Calculated properties

formula, space group, case, functional, remark, result
MoPO4, "Cmcm, no. 63", at 15 GPa, r2SCAN0, not the ground state, theoretical E_gap 3.86 eV
Pb3Sn3Se5Te, "P3m1, no. 156", -, r2SCAN meta-GGA, -, unit-cell parameter a 4.354 angstrom; cell length c 21.34 angstrom; crystallographic density D_x 7.111 g/cm³; average nearest-neighbour interatomic distance 3.048 angstrom
CH4, I-43m, at 1.5 GPa, vdW-DF, -, minimum optical phonon frequency ω_min at the Γ point (imaginary modes negative) 212.1 cm⁻¹
WMoTiO9, "P4mm, no. 99", -, r2SCAN meta-GGA, doubtful, electronic density of states near the Fermi level (within about 0.4 eV) 0.305 states/eV per atom; maximum local spin moment 0.644 Bohr magnetons
TaMoRu3Co3, P-4m2, -, r2SCAN meta-GGA, -, cell volume per atom 13.0 A^3/atom
Y2Ir2Co, Immm, -, PBEsol+DMFT, -, theoretical E_gap 0.00 eV
Ga3Cu2NiZrSc2, "Imm2, no. 44", -, r2SCAN meta-GGA, -, electronic density of states near the Fermi level (within about 0.4 eV) 0.452 states/eV per atom; relative energy vs. Amm2 ordering -0.978 meV atom⁻¹
Pd9FeTi2, "P4/mmm, no. 123", strained +1.5% in shear between [001] and [100], HSE12s, -, total magnetic moment per atom 0.39 Bohr magnetons per atom